DFT results

Compound  Space group  Method  Lowest q = 0 optical phonon frequency ν_opt (minus sign if imaginary) [1/cm]
Ga3LuO6  R3  SevenNet-l3i5 (machine-learned potential)  125.6